DFT-HSE06 gives nitrogen at the oxygen position in periclase (MgO) (total magnetic moment 1 μB for q = +2 and 2 μB for q = +1) (remark: one charge is never the lowest (negative U)) a double donor level (+2/+1) above E_v of 0.13 eV and a double donor level (+2/+1) below E_c of 6.41 eV. G0W0@r2SCAN + r2SCAN relaxation energies gives platinum in an interstitial position in InAl3As4 (P-43m) (alloy with an ordered atomic arrangement) (remark: a lower state may be missing; spin-orbit coupling matters here, and is left out; less sure for a partly filled d or f shell; a charge may not be stable; not converged with the cell's size; not checked against measurements) a double donor level (+2/+1) above E_v of 0.09 eV and an acceptor level (0/-1) above E_v of 2.21 eV. DD-r2SCAN gives a defect pair of a silicon vacancy and antimony at the silicon position in zinc-blende SiGe (ordered compound, not a random alloy, M_tot(q = 0) = 1 μB, M_tot(q = -1) = 2 μB) (remark: the same atoms are lower as another defect; the spin is unsure) an acceptor level (0/-1) above E_v of 0.45 eV and an acceptor level (0/-1) below E_c of 0.65 eV. PBEsol on r2SCAN geometries predicts that an extra Sb atom in amorphous Si3N4 (mean over cells' lowest sites) (remark: not checked against measurements; a learned potential made the glass; the guest binds to a flaw of the glass in some cells; this method may prefer other sites) has a transition level (+1/-1) above E_v of 1.55 eV. HISS gives sodium at the aluminum position in alpha-Al2O3 (total magnetic moment 1 μB for q = -1 and 0 μB for q = -2) (remark: this method missed its lab check) a double acceptor level (-1/-2) above E_v of 1.99 eV and a double acceptor level (-1/-2) below E_c of 7.46 eV. G0W0@r2SCAN + r2SCAN+rVV10 relaxation energies gives interstitial O in Mg3CdTe4 (P-43m) (an ordered alloy) (remark: a lower state may be missing; spin-orbit coupling matters here, and is left out; the host's gap may be too narrow; not converged with the cell's size; not checked against measurements) a donor level (+1/0) above E_v of 0.31 eV. DFT-r2SCAN gives a defect pair of magnesium at the aluminum position and beryllium at the aluminum position in 2H-AlN (lowest-energy structure taken separately for each charge) (remark: the pair may not be bound; its two charges lie on unlike sites or axes; not checked against measurements) a double acceptor level (-1/-2) above E_v of 1.21 eV, a linear pressure coefficient of ε(-1/-2) − E_VBM of 5 meV/GPa and a pressure coefficient of the energy separation from the (-1/-2) level up to the CBM of 38 meV/GPa. G0W0@r2SCAN + r2SCAN+rVV10 relaxation energies predicts that interstitial Ar in Al2SbAs (P-4m2) (an ordered alloy) (remark: the carriers may be the host's own; a charge may not be stable; a lower state may be missing; spin-orbit coupling matters here, and is left out; not converged with the cell's size; not checked against measurements) has a transition level (+2/0) above E_v of 0.04 eV. DD-RSH-CAM gives manganese in an interstitial position in Ga7AlAs8 (F-43m) (alloy with an ordered atomic arrangement) (remark: a lower state may be missing; spin-orbit coupling matters here, and is left out; less sure for a partly filled d or f shell; this method missed its lab check) a double donor level (+2/+1) above E_v of 1.43 eV and a double donor level (+2/+1) below E_c of 0.27 eV. HISS predicts that a defect pair of substitutional zinc and substitutional selenium in c-Si (total magnetic moment 1 μB for q = +1 and 0 μB for q = 0) (remark: this method missed its lab check) has a donor level (+1/0) above E_v of 0.14 eV and a donor level (+1/0) below E_c of 1.27 eV. DFT-HSE06 gives Se on O's site in ferroelectric LiTaO3 (R3c) (remark: the host's gap is unsure) a transition level (+4/+2) above E_v of 2.38 eV, a transition level (+4/+2) below E_c of 3.04 eV, a transition level (+2/0) above E_v of 2.96 eV and a transition level (+2/0) below E_c of 2.47 eV. DFT-HSE06 predicts that Sn on As's site in luzonite Ga3AlAs4 (P-43m) (an ordered alloy) (remark: a charge may not be stable; not checked against measurements) has a donor level (+1/0) above E_v of 0.08 eV and a donor level (+1/0) below E_c of 1.59 eV. r2SCAN+rVV10 with HSE06 band edges predicts that cobalt in an interstitial position in MgZnSe2 (P-4m2) (alloy with an ordered atomic arrangement) (remark: a lower state may be missing; less sure for a partly filled d or f shell; the host's gap may be too narrow) has a double donor level (+2/+1) above E_v of 0.90 eV, a double donor level (+2/+1) below E_c of 2.04 eV, a donor level (+1/0) above E_v of 2.69 eV and a donor level (+1/0) below E_c of 0.25 eV. r2SCAN+rVV10 + spin-orbit coupling predicts that substitutional Sn on the W site with an adjacent H adatom in freestanding single-layer 2H-WSe2 (remark: the same atoms are lower as another defect; such values missed their lab check) has a donor level (+1/0) above E_v of -0.08 eV, a donor level (+1/0) below E_c of 1.50 eV, a (+1/0) charge transition level relative to the vacuum level of -5.17 eV, an acceptor level (0/-1) above E_v of 0.70 eV, an acceptor level (0/-1) below E_c of 0.71 eV and a (0/-1) charge transition level relative to the vacuum level of -4.39 eV. DFT-HSE06 gives a defect pair of phosphorus at the silicon position and lanthanum at the zirconium position in ZrSiO4 (I41/amd) (lowest-energy structure taken separately for each charge) (remark: not checked against measurements) a donor level (+1/0) above E_v of 0.25 eV, a linear pressure coefficient of ε(+1/0) − E_VBM of -6 meV/GPa and a pressure coefficient of the energy separation from the (+1/0) level up to the CBM of 33 meV/GPa. DD-r2SCAN predicts that a defect pair of phosphorus at the silicon position and magnesium at the silicon position in 4H-SiC (P63mc) (lowest-energy structure taken separately for each charge) (remark: not checked against measurements) has an acceptor level (0/-1) above E_v of 0.99 eV, a linear pressure coefficient of ε(0/-1) − E_VBM of 1 meV/GPa and a pressure coefficient of the energy separation from the (0/-1) level up to the CBM of 2 meV/GPa.